[PBEsol] interstitial O at the (11-21)[1-100] symmetric tilt grain boundary in hcp Ti, one O atom per 0.25 nm² of boundary, pulled along its normal at 0 K with the lateral lattice held, 36-site bicrystal 5.1 Å across at its narrowest with boundaries 13 Å apart, strain counted from the clean bicrystal's length, tension positive (remark: a lower structure of the boundary may exist; the cell's two boundaries interact; the boundary hardly binds this guest, so it's unlikely to reach this coverage; not fully relaxed): stress along the loading direction at 25.5% strain = 17.9 GPa, stress along the loading direction at 30% strain = 11.8 GPa
[RPBE] Zr substituting for Ni at the Σ5 (310)[001] symmetric tilt grain boundary in CsCl-type NiAl, areal density of 1 Zr per 0.52 nm² of interface, extension normal to the interface at 0 K, in-plane cell vectors frozen, 112-site bicrystal, minimum width 5.7 Å, interfaces 13 Å apart, strain relative to the Zr-free bicrystal length, tensile stress positive: stress along the loading direction at 0% strain = -4.0 GPa, stress along the loading direction at 3% strain = 2.0 GPa, stress along the loading direction at 6% strain = 6.5 GPa, stress along the loading direction at 9% strain = 10.3 GPa, stress along the loading direction at 12% strain = 13.4 GPa, stress along the loading direction at 15% strain = 15.4 GPa
[r²SCAN] pristine fcc Cu, T = 0 K, pulled ⊥ (320), fixed transverse lattice, no shear, minimal cell (no slip possible), σ > 0 in tension: stress along the loading direction at 18% strain = 20.0 GPa, stress along the loading direction at 21% strain = 21.0 GPa, stress along the loading direction at 24% strain = 21.6 GPa, stress along the loading direction at 27% strain = 21.8 GPa, stress along the loading direction at 30% strain = 22.0 GPa, stress along the loading direction at 33% strain = 22.1 GPa